Computed values

formula	space group	case	theory	remark	result
Ga2AlAs3	I-4m2	-	r²SCAN	-	calculated min. direct gap 1.373 eV
zinc oxide (ZnO)	I4cm, No. 108	-1.5% biaxial strain in the (110) plane	GGA-PBEsol	-	ΔE vs. the undeformed cell 5.062 meV atom⁻¹; ⟨σ∥⟩ (tension positive) -3.446 GPa
PtLi2K2O4	C2/m, No. 12	+1% uniaxial strain along [001]	r²SCAN	-	ΔE vs. the undeformed cell 0.365 meV atom⁻¹; uniaxial stress (tension positive) 0.955 GPa
Ti2Ni	I4/mmm	on the lattice of Ti2Pd	HSE	-	lowest ω_opt(Γ) (< 0 if imaginary) 132.2 cm⁻¹
ordered BeSe0.5S0.5	Imma, No. 74	-	rVV10	-	directionally averaged hole effective mass (harmonic mean) 0.608 m₀; GH 21.87 GPa; modulus of elasticity (Hill average) 53.19 GPa; highest Γ-point phonon frequency of the simulation cell 644.5 cm⁻¹; BeSe–BeS mixing energy (P4/nmm endmembers as reference) 1.553 meV atom⁻¹; ν (Hill average) 0.216
MgCd3Se4	P-43m	-	PET-OMAD-S (machine-learned potential)	-	GH 13.98 GPa; modulus of elasticity (Hill average) 38.31 GPa; single-crystal elastic constant C11 59.73 GPa; single-crystal elastic constant C12 43.83 GPa; single-crystal elastic constant C44 20.40 GPa; ν (Hill average) 0.370
NbTa5N6	Imm2, No. 44	-	LAK	-	mean density of states in a window of roughly ±0.4 eV centred on EF 0.103 states/eV per atom
CdGa4Bi4Te	R3m	+3% biaxial strain in the (11-20) plane, other dimensions held	r²SCAN	without LO-TO splitting	highest Γ-point phonon frequency 174 cm⁻¹
Sr2SH2	P-3m1, No. 164	-	PET-OMAD-S (machine-learned potential)	-	GH 26.63 GPa; modulus of elasticity (Hill average) 65.57 GPa; single-crystal elastic constant C11 74.00 GPa; single-crystal elastic constant C12 20.83 GPa; single-crystal elastic constant C13 25.35 GPa; single-crystal elastic constant C33 75.20 GPa
HgAg2GeSSe3	Cm, No. 8	+1% biaxial strain in the (001) plane, other dimensions held	HSE12s	-	calculated min. direct gap 0.808 eV
K2Sr2AsPO8	Amm2, No. 38	-	r²SCAN	-	static k value 10.7
Al3RhIr2	Cmmm, No. 65	-	PBEsol+DMFT	-	largest lasting magnetic moment of any d shell in the paramagnetic regime 0.067 μ_B; largest instantaneous d-shell magnetic moment 1.118 μ_B; quasiparticle mass enhancement 1/Z 1.043
LiAuTiMg	F-43m, No. 216	-	rVV10	-	calculated Eg 0.42 eV
HfTiC2	Pmmn	-	r²SCAN	-	mean density of states in a window of roughly ±0.2 eV centred on EF 0.128 states/eV per atom
Mo3In	P4/mmm	on the lattice of Ta3In	HSE12s	-	calculated Eg 0.00 eV
RbK2TlI4	P2/m	-	r²SCAN	-	crystallographic density Dx 3.958 g/cm^3; average nearest-neighbour interatomic distance 3.552 Å; cell parameter a 8.760 Å; lattice parameter b 5.058 Å; unit cell dimension c 8.789 Å; conventional unit-cell parameter β 109.4 deg
KNaSb2O4	C2	-	GGA-PBEsol	-	GH 15.99 GPa; modulus of elasticity (Hill average) 39.87 GPa; highest Γ-point phonon frequency of the simulation cell 587.5 cm⁻¹; ν (Hill average) 0.246; polycrystalline longitudinal sound velocity 3.318 km s⁻¹; transverse acoustic velocity vT in polycrystalline form 1.925 km s⁻¹
ordered Cd1.5Zn0.5SnO3	C2, No. 5	-	GGA-PBEsol	-	calculated Eg 1.37 eV
Zn2Hg3CdS6	P3m1, No. 156	-	Stillinger-Weber (force field)	-	GH 30.38 GPa; modulus of elasticity (Hill average) 80.87 GPa; single-crystal elastic constant C11 124.0 GPa; single-crystal elastic constant C12 58.86 GPa; single-crystal elastic constant C13 56.03 GPa; single-crystal elastic constant C33 128.4 GPa
Si3Ge2Sn	P3m1, No. 156	-	HSE	-	calculated min. direct gap 0.606 eV
In2Ni	Fm-3m, No. 225	-	HSE	-	volume per atom 19.6 Å³ per atom
AlCuBe2Te4	I-42m, No. 121	-	HISS	without LO-TO splitting	highest Γ-point phonon frequency 485 cm⁻¹
AuLaSe2	C2/m, No. 12	-1% biaxial strain in the (001) plane	rMS-RPBEl	-	calculated Eg 1.50 eV
BiCaKI6	P312, No. 149	-0.8% biaxial strain in the (0001) plane	MACE-MPA-0 (machine-learned potential)	-	ΔE vs. the undeformed cell 0.401 meV atom⁻¹; ⟨σ∥⟩ (tension positive) -0.162 GPa